Computed values

crystal	system	functional	remark	result
α-cristobalite SiO2(101) with 4.9 single silanols per nm²	reaction O-Si(OEt)3* + H → O-Si(OEt)2(OCHMe)* + H2 (hydrogen abstraction by a radical; following O-H* + Si(OEt)4 → O-Si(OEt)3* + EtOH; the grafted Si is bonded to one O of the surface), 1.63 nm² cell	HSE06-D3(BJ)//r2SCAN+rVV10	not checked against measurements	Ea (from the adsorbed state) 0.19 eV; barrier height measured from the separated reactants 0.22 eV; reverse activation barrier Ea,r with respect to the adsorbed products 0.46 eV; overall barrier Eb (biggest climb from any state to a downstream state, up to and including desorption) 0.22 eV
(2×1) phase of Cl-covered Si(001)	reaction Ge2H6(g) + Cl* → GeH3* + GeH3Cl(g) (exchange with a surface group; the two bonds swap partners) at a surface Si atom, 2.36 nm² simulation cell	r2SCAN+rVV10	not checked against measurements	activation barrier from the adsorbed state 2.41 eV; ETS − E(separated reactants) 2.19 eV
otherwise hydrogen-terminated Si(001) 2x1 surface	reaction AsH2* + H* → AsH* + H2(g) (elimination from an adsorbed fragment; the group's H leaves with the other site's H) at the two atoms of one dimer (Ge-AsH2 and Ge-H), 2.36 nm² simulation cell	RPBE//r2SCAN+rVV10	not checked against measurements; a spin crossing wasn't calculated	activation energy 1.60 eV; max(Ej − Ei) over all states i and later states j of the reaction path, including the desorbed state 1.60 eV